DFT results

- Al1 In1 P2 [P3m1, no. 156]: GW (G0W0@PBE) calculated lowest direct band-gap energy E_dir 2.421 eV; vs measured: Al0.5In0.5P (alloy, F-43m): smallest direct gap = 2.61 eV (film, 6e+17 carriers per cm³, p-type cladding layer in laser structure, photoreflectance)